Simulation summary

With RPBE, we obtain for monoclinic Hf₃ScSi₄(012) surface in No. 6 (remark: on the ScHfSi2 side of (012), next to Hf, Sc and Si, at a higher saddle than the lowest, with the bond at 1.89 Å) a transition-state energy for splitting N2 in RPBE of 0.876 eV.